- gaseous MoF5(NCO), name: pentafluoro(isocyanato)molybdenum: binary-encounter-Bethe (BEB) theory on Hartree-Fock orbitals with an ωB97M-V threshold (remark: not checked against measurements; Hartree-Fock's electronic state may differ from DFT's) peak electron-impact total ionization cross section (TICS) 11.4 Å², electron energy E$_{max}$ at peak ionization cross section 118 eV
- Pt (Fm$\bar{3}$m, #225), freestanding [100]-oriented nanowire, 0.86 nm in diameter,, longitudinal transport at 300 K, 15 atoms per period: RPBE on rescaled PBEsol geometries (remark: not checked against measurements) Sharvin conductance at a Fermi-level offset of -0.2 eV 6.26 G₀, Sharvin conductance at a Fermi-level offset of -0.1 eV 5.97 G₀, Sharvin conductance at a Fermi-level offset of +0.1 eV 4.93 G₀, Sharvin conductance at a Fermi-level offset of +0.2 eV 5.19 G₀
- polar orthorhombic (Pca21) HfO2 with Y on 6.25% of the cation sites, compensating vacancies on 1.56% of the O sites and uncompensated vacancies on 3.12% of the O sites, stress-free, one quasi-random Hf30Y2O61 cell, uniform polarization reversal with oxygen crossing the cation planes, through Pbcm: r²SCAN (remark: not checked against measurements; an electronic state is unsure) ferroelectric switching barrier 173.6 meV per formula unit, energy of the switched state referenced to the as-built state, dopants staying on the same sites 19.4 meV per formula unit, spontaneous polarization P$_s$ (half the switched charge along c) 67.5 μC/cm²
- splitting by HF, with water as the solvent, of the Si–O bond in the SiH(SiH$_3$)$_2$-OH cluster used to model silicon, 3 added explicit waters, c(etchant) = 1 mol/L, along the associative path: ωB97M-V/SMD//B3LYP-D4 (remark: this method missed its lab check; in ωB97M-V/SMD it lies below a neighboring minimum, so is no barrier from that side) Gibbs free energy of the first transition state (Si-F bond formation and 2 H transfers) relative to the separated reactants at 25 °C 55.5 kJ/mol, free energy of the second transition state (Si–O bond breaking and 2 hydrogen transfers) with respect to the isolated reactants at 25 °C 58.9 kJ/mol
- elementary step cyclo[CH$_2$CH$_2$CH$_2$CH$_2$CH]* → cyclo[CH$_2$CH$_2$CH$_2$CHCH]* + H* on the Mo(110) surface: harmonic transition-state theory on r2SCAN+rVV10//rev-vdW-DF2 (remark: the same calculation in rev-vdW-DF2 missed its lab check on barriers) log₁₀ of the forward rate constant k$_f$ (s⁻¹) at 200 °C 11.6, log₁₀ of the forward rate constant k$_f$ (s⁻¹) at 300 °C 11.9, log₁₀ of the forward rate constant k$_f$ (s⁻¹) at 400 °C 12.1, log10(k$_{rev}$/s⁻¹) at 300 °C, per site at unit coverages 4.9
- an isolated pair of neutral Ga and Cs atoms, lowest electronic state found, relative to the separate atoms: scalar-relativistic Hartree-Fock (remark: not checked against measurements) potential energy of interaction with the atoms 0.3 Å apart 10077.6 eV, potential energy of interaction with the atoms 0.35 Å apart 6818.7 eV, potential energy of interaction with the atoms 0.4 Å apart 4781.9 eV, potential energy of interaction with the atoms 0.45 Å apart 3360.5 eV, potential energy of interaction with the atoms 0.5 Å apart 2425.1 eV, potential energy of interaction with the atoms 0.6 Å apart 1365.9 eV
- amorphous In-Ga-O with In:Ga = 3:1, O atom (bonded to 4 In; to 3 In without the defect; 3.65 Å from the defect) at interstitial H (charge -1; as a hydroxyl; nearest metals Ga at 2.5 Å, In at 2.6 Å, In at 2.9 Å, Ga at 3.0 Å and In at 3.1 Å): LAK on r2SCAN geometries (remark: such values missed their lab check; a learned potential made the glass; metals trap two of the electrons, and in HSE06 such forms are almost never as stable as charge +1) C_Q(¹⁷O) 4.12 MHz
- an isolated pair of neutral Cr and Te atoms, lowest electronic state found: scalar-relativistic r2SCAN highest occupied one-electron energy level at an internuclear separation of 0.3 Å -6.22 eV, highest occupied one-electron energy level at an internuclear separation of 0.35 Å -4.22 eV, highest occupied one-electron energy level at an internuclear separation of 0.4 Å -5.26 eV, highest occupied one-electron energy level at an internuclear separation of 0.45 Å -5.25 eV, highest occupied one-electron energy level at an internuclear separation of 0.5 Å -5.05 eV, highest occupied one-electron energy level at an internuclear separation of 0.6 Å -4.29 eV
- Sb-doped orthorhombic Pbcn Hf$_{0.5}$Zr$_{0.5}$O$_2$ with 12.5% of cation sites doped and charge-compensating O vacancies on 3.12% of O sites, fully relaxed, single Hf$_{14}$Zr$_{14}$Sb$_4$O$_{62}$ SQS: r2SCAN+rVV10 (remark: not checked against measurements) pseudocubic short-axis length 4.991 Å, intermediate-length cell edge in the pseudocubic setting 5.208 Å, longest pseudocubic lattice parameter 5.665 Å
- gas-phase reaction IrO(OH)⁻ → IrO⁻ + OH: ωB97M-V//ωB97X-D3(BJ) (remark: not checked against measurements) dissociation energy at 0 K 4.45 eV
- polycrystalline CsCl-type NiAl interconnect line with no liner, aspect ratio 2, 295 K, diffuse walls, grain length = line width: PBEsol + a Boltzmann-Landauer line model (remark: not checked against measurements; some of the line model's inputs missed their lab checks; the grain boundaries' resistance may not be converged; the grain boundaries' resistance may depend on the cell) linear resistance (R per unit length) of the line in a 8 nm wide trench 1700 Ω/μm, linear resistance (R per unit length) of the line in a 10 nm wide trench 929 Ω/μm, linear resistance (R per unit length) of the line in a 15 nm wide trench 316 Ω/μm, linear resistance (R per unit length) of the line in a 20 nm wide trench 150 Ω/μm, linear resistance (R per unit length) of the line in a 50 nm wide trench 16.0 Ω/μm
- Ag (Fm-3m), free-standing 1.16 nm thick (110) film, 8 atomic layers: r²SCAN (remark: this method missed its lab check on elements' work functions) workfunction ϕ 4.17 eV